First-principles data

MgSiO₃ (space group Imm2), aluminum substituting for silicon (Al(Si)) (site 1 of 2), 16.7% Al by PBE => lattice parameter a 2.840 Å, cell length b 10.78 Å, length of lattice vector c 5.896 Å, ⟨d_NN⟩ (dopant site, 6-fold coordination) 1.898 Å, relative variation of the volume per atom 1.760 %
chalcopyrite GaCuSe₂, (110) face, 5.9 Å film by PBE => VBM depth below vacuum 5.1 eV
SnSSe (space group P6₃mc), neutral sulfur-on-selenium antisite defect (S(Se)), under +1.6% of biaxial strain in the (0001) plane (on the ordered crystal's own axes), 24-atom cell, from the pure elements by MS2 (remark: doubtful: it includes the strain energy of another functional's geometry) => E_form -0.2 eV
Ga₃AlAs₃Sb (space group Pmm2) by LDA (remark: doubtful: the gap is so narrow that the bands may be inverted) => directionally averaged hole effective mass (harmonic mean) 0.057 m_0
KRb₃Cs₂Br₆ (space group Cmmm) by LDA => mean atomic volume 33 Å³ per atom
BiPd₄Ba₂As₃ (space group I4mm), copper substituting for palladium (Cu(Pd)), 25% Cu by PBEsol => N(E) within ~0.4 eV of E_F 0.374 states/eV per atom
Mo₃W₂Nb (space group Amm2), (010) face, 6.8 Å film by PBE => average nearest-neighbor distance 2.707 Å, film thickness (nucleus to nucleus) 4.519 Å, minimum atomic pair distance r_min 2.676 Å
ferroelectric LiNbO3 (space group R3c), neutral Nb-on-Li antisite, 40-atom cell, from the pure elements by PBE => E_form 2.5 eV
TaNb5N6 (space group P-62m) by PBE => bulk modulus B 317 GPa
SnGeSi (space group Cm) by HSE06 (remark: doubtful: the step to a band edge, which was taken from another method's bands, may not hold here) => theoretical band gap 0.6 eV
AlGaInN₃ (space group P2₁) by PBE0@PBE => theoretical band gap 3.5 eV
Si₂Ge₂H, two-dimensional crystal, with F for the outermost H by PBEsol => VBM depth below vacuum 6.7 eV
WSTe (space group P-3m1), two-dimensional crystal, 5 layers by LDA => theoretical band gap 0.2 eV
TaSi₂ (space group I4/mmm), (001) face, 16.3 Å film by PBEsol => surface energy per unit area 2.1 J m⁻²
Zr₂Hf₄Se₁₁S, two-dimensional crystal by PBE => electron affinity 5.0 eV
VWMo2Si8 (space group I-4m2), neutral Si vacancy (next to 3 Mo, 5 Si and 2 W), 24-atom cell by r²SCAN => N(E) within ~0.4 eV of E_F 0.401 states/eV per atom
Ga₂AlTiO₆ (space group R3) by SevenNet-l3i5 (machine-learned potential) => single-crystal elastic constant C44 70.92 GPa, highest zone-center phonon frequency of the computed cell 649.9 cm-1, formation energy referenced to the R3 phases of TiAl₃O₆ and TiGa₃O₆ 2.156 meV atom⁻¹
Au₃K₃Sb₂ (space group R-3m), sodium substituting for potassium (Na(K)) (14-fold site), 1 in 12 by HSE06@PBE => theoretical maximum gap around the Fermi energy 1.317 eV, theoretical E_LUMO − E_HOMO 1.317 eV
SnHfO₄ (space group P2₁/m), (100) face, 11.3 Å film by PBEsol (remark: doubtful: it includes the strain energy of another functional's geometry) => surface energy per unit area 1.8 J m⁻²
PbCs₂GeI₄Br₂ (space group I4/mmm) by PET-OMat-S (machine-learned potential) => highest zone-center phonon frequency of the computed cell 139.2 cm-1
white tin (Sn), (100) face, 11.9 Å film by PBE => surface energy per unit area 0.4 J m⁻²; vs expt.: Sn (I41/amd): mean surface energy 0.68 J/m² (polycrystal)
orthorhombic tridymite (SiO₂) (space group C222₁), (110) face, 4.3 Å film by PBE => electron affinity 2.9 eV; vs expt.: SiO2 (phase not stated): electron affinity 0.9 eV
ordered Hf₀.₅Zr₀.₅S₂ (space group P2/m), two-dimensional crystal, 1 layer by LDA => VBM depth below vacuum 6.5 eV
B4 MgO, (10-10) face, 8.6 Å film by PBEsol => electron affinity 2.6 eV; vs expt.: MgO (Fm-3m): electron affinity 1.2 eV